Simulation summary

Task: estimate the TASK result for an O vacancy near the interface of amorphous Al2O3 on amorphous InGaZnO4 (6.6 Å into the amorphous InGaZnO4 from interface 2) (remark: one site in one model; a metastable level in HSE06; includes a wider rearrangement of the stack; the same calculation in HSE06 missed its lab check).
Answer: transition level above valence band of amorphous InGaZnO4 (+1/0) 1.45 eV

Task: estimate the HSE result for V_O with added F near the a-SiO2/a-InGaZnO4 interface (model 2) (5.7 angstroms inside the SiO2 (amorphous) from interface 2) (remark: one site in one model; one charge is only metastable; this method missed its lab check).
Answer: transition level above valence band of amorphous InGaZnO4 (+1/0) 3.85 eV, transition level above valence band of amorphous InGaZnO4 (+1/-1) 3.76 eV and transition level above valence band of amorphous InGaZnO4 (0/-1) 3.68 eV